Simulation summary

Ti4O5 (#87), Sn_{Ti}, 1 out of 16 | DFT (PBEsol) | average DOS within approximately ±0.4 eV of the Fermi level: 0.455 states/eV per atom
TiMnTe4 (P-3m1), Nb substituting for Ti, 1 in 4 | r2SCAN+rVV10 | average DOS within approximately ±0.4 eV of the Fermi level: 0.500 states/eV per atom | electron spin polarization in an energy window around EF: 35.35 % | largest on-site spin moment: 3.630 Bohr magnetons
Ca3Mg2Cu2P4 (#164), Cu_{P}⁰ (7-fold site), 33 atoms per supercell | HSE06 hybrid DFT | calculated largest energy gap near the Fermi level: 0.304 eV | calculated energy gap between occupied and unoccupied states: 0.304 eV
Pb4SnSe2Te3 (Imm2), (010) surface, 9.5 Å film | DFT (PBEsol) | E_vac − E_CBM: 3.83 eV
Y4Ga3Al (Pmm2), neutral Al interstitial, 32-atom cell, from the pure elements | HSE06 hybrid DFT (remark: doubtful: it includes the strain energy of another functional's geometry) | ΔEf: 0.83 eV
GdNiO3 (Pnma), (100) surface, 5.5 Å film | HSE06 hybrid DFT | ionization potential: 6.86 eV
ordered AgCl0.5Br0.5 (#42), (100) slab, slab thickness = 11.2 Å | DFT (PBEsol) | calculated band gap: 1.55 eV
KCuTe (#194), Te_{i}⁰, 24 atoms per supercell | HSE06 hybrid DFT (remark: doubtful) | calculated largest energy gap near the Fermi level: 0.899 eV
Pt2S2SeTe (#156), V_{Se}⁰ (site 1 of 2), 36 atoms per supercell | HSE06+D3(BJ) | average DOS within approximately ±0.4 eV of the Fermi level: 0.176 states/eV per atom
Ta3W5 (#229) | HSE06 hybrid DFT | bulk modulus K: 284 GPa
LaInOSe2 (#39), (110) slab, slab thickness = 7.9 Å | r2SCAN meta-GGA | calculated direct band gap: 1.798 eV
GaAl4AsSb4 (#44), (010) slab, slab thickness = 10.7 Å | DFT (PBEsol) | E_vac − E_CBM: 4.27 eV
KNa2Au3P2 (#166) | HSE06 hybrid DFT | calculated largest energy gap near the Fermi level: 0.808 eV | calculated energy gap between occupied and unoccupied states: 0.808 eV
Pd5PtAl2 (#139) | r2SCAN meta-GGA (remark: doubtful: the cell and its end members may not have kept one structure) | Pt3Al–Pd3Al mixing energy (Pm-3m endmembers as reference): -4.376 meV per atom
Au2SnSb (R3m), (11-20) surface, 4.1 Å film | MS-B86bl | WF: 4.46 eV
Cu4ZrS4 (#121), (001) slab, slab thickness = 5.3 Å | HSE06+BSE | binding energy Eb of the lowest-energy direct exciton: 1.019 eV | lowest dipole-allowed exciton energy: 2.420 eV